First-principles data

compound & space group & case & experimental value & theory & remark & result \\
\hline
AgPtY (010) & #63 & 4.8 Å thick film & - & BEEF-vdW & - & work function 2.86 eV \\
NiCo$_4$ (100) & #12 & 3.5 Å thick film & - & vdW-DF2 & - & calculated band gap E$_g$ 0.00 eV \\
RbAgHgTe2 & C2/m & - & - & r2SCAN meta-GGA & - & atomic volume 35.8 Å³ per atom \\
Hf4S3Se3Te2 & P1 & neutral Se-on-S antisite (site 1 of 3), 24-atom cell, from the pure elements & - & r2SCAN+D3(BJ) & - & formation energy 0.44 eV \\
SnLi$_2$K$_2$Te$_4$ & - & slab cut parallel to the (110) plane, around 9 Å in thickness, indices relative to the ordered structure's axes, outermost Te exchanged for S & - & HSE06 hybrid DFT & - & calculated band gap E$_g$ 2.39 eV \\
Ga$_6$As$_5$Sb & #25 & - & - & DFT (PBEsol) & - & calculated occupied-unoccupied gap 0.000 eV \\
SnHf$_2$S$_4$Se$_2$ & #8 & ultrathin sheet, 1L & - & HSE06+D3 & - & cleavage energy 0.22 J/m^2 \\
chalcopyrite-type CuPN$_2$ & - & Te dopant on a P site, 1 in every 8 substituted & - & r2SCAN meta-GGA & - & lattice constant a 4.497 angstrom; c-axis length 7.970 angstrom; average distance from the dopant site to its 4 nearest neighbors 2.069 angstrom; ΔV$_{atom}$/V$_{atom}$ 5.300 % \\
Fe$_2$La & #227 & neutral La monovacancy, 24-atom supercell, Fe-rich conditions & - & MACE-MPA-0 (machine-learned potential) & - & formation energy 1.48 eV \\
Ga$_2$IrO$_6$ & - & slab cut parallel to the (010) plane, around 10 Å in thickness, indices relative to the ordered structure's axes, outermost O exchanged for Se & - & HSE06 hybrid DFT & - & electronic density of states near the Fermi level (within about 0.2 eV) 0.158 states/eV per atom; spin polarization ratio near the Fermi energy -44.86 %; maximum spin magnetic moment on a single atom 0.528 μB \\
rhombohedral KO$_3$I & - & - & KO3I (P1): formation enthalpy -124.49 kcal/mol & MACE-MPA-0 (machine-learned potential) & - & formation energy from the elements -1.16 eV/atom \\
AlGa$_2$Ni$_3$ (110) & #123 & 8.1 Å thick film & - & r2SCAN meta-GGA & - & electronic density of states near the Fermi level (within about 0.2 eV) 0.493 states/eV per atom \\
Na2MgAlF7 & Imma & S substituting for F (next to 1 Al), 1 in 28 & - & r2SCAN+D3(BJ)-ATM & - & net spin magnetisation per cell 1 μB; maximum spin magnetic moment on a single atom 0.631 μB \\
Ag$_2$MgSiS$_4$ (100) & #121 & 5.5 Å thick film & - & DFT-LDA & doubtful: it includes the strain energy of another functional's geometry & E$_{surf}$ 0.47 J/m^2 \\
GaCdCuS$_3$ (010) & #8 & 5.7 Å thick film & - & HSE12s & - & EA 3.65 eV \\
Na4SiCN4 & C2/m & - & - & SevenNet-0 (machine-learned potential) & doubtful & atomic volume 14.9 Å³ per atom \\
Al$_3$Zn$_2$La$_2$ & #11 & neutral Al monovacancy (9-fold site), 28-atom simulation cell, with respect to the elemental phases & - & HSE06 hybrid DFT & doubtful: it includes the strain energy of another functional's geometry & formation energy 1.67 eV \\
SnGa$_2$ZnSr (100) & #44 & 8.9 Å thick film & - & rMS-RPBEl & doubtful & electronic density of states near the Fermi level (within about 0.2 eV) 0.345 states/eV per atom \\
BiAgCsCl$_6$ (100) & #5 & 3.6 Å thick film & - & DFT (PBEsol) & doubtful: the average over energy may be far from the value at the Fermi level itself, and can even change the other way & electronic density of states near the Fermi level (within about 0.2 eV) 0.626 states/eV per atom \\
WVO4 & Pbcn & - & - & MGGAC & not the ground state & total magnetic moment per atom 0.50 μB per atom \\
ScTiPd2 & P4/mmm & - & - & r2SCAN meta-GGA & - & lattice constant a 3.170 angstrom; c-axis length 6.726 angstrom \\
Au$_3$Pd$_4$Y & #51 & - & - & HSE06 hybrid DFT & - & electronic density of states near the Fermi level (within about 0.4 eV) 0.240 states/eV per atom \\
Rh$_7$CuNb$_8$ & #69 & closely spaced impurity pair & - & DFT (PBEsol) & - & electronic density of states near the Fermi level (within about 0.4 eV) 0.841 states/eV per atom; E(pair) − E(isolated defects) 0.043 eV \\
potassium azide (11$\bar{2}$0) & #166 & 10.3 Å thick film & - & LAK & - & ionization energy 4.98 eV \\
Ni2ZnAl2 & P-3m1 & (0001) surface, 14.6 Å film & - & r2SCAN meta-GGA & - & E$_{surf}$ 1.80 J/m^2 \\
AlY$_3$C & #221 & Ga dopant on an Al site, 1 in every 8 substituted & - & DFT (PBEsol) & - & ΔE$_{sub}$ -0.32 eV \\
Mg2HgZn5S8 & P3m1 & neutral S vacancy (site 2 of 8), 64-atom cell, from the pure elements & - & MACE-MPA-0 (machine-learned potential) & - & formation energy 2.15 eV \\
YNiAu & P21/c & Ag substituting for Au, 1 in 8 & - & DFT (PBEsol) & - & ΔE$_{sub}$ 0.76 eV \\
BiCaS$_2$Br & #12 & As dopant on a S site (4-fold site), 1 in every 12 substituted & - & SevenNet-0 (machine-learned potential) & - & ΔE$_{sub}$ 1.77 eV \\
CrB-type nickel monoboride (001) & - & 5.9 Å thick film & - & r2SCAN meta-GGA & - & mean NN distance 1.919 angstrom; slab thickness d between the centres of the outermost atoms 4.336 angstrom; minimum atomic pair distance r$_{min}$ 1.782 angstrom \\
Sb$_6$STe$_8$ & - & ultrathin sheet & - & HSEsol & - & calculated largest gap near E$_F$ 1.050 eV; calculated occupied-unoccupied gap 1.050 eV \\
MgNaRb$_2$F$_6$ & #225 & Li dopant on a Mg site, 1 in every 4 substituted & - & WC & - & electronic density of states near the Fermi level (within about 0.4 eV) 1.562 states/eV per atom \\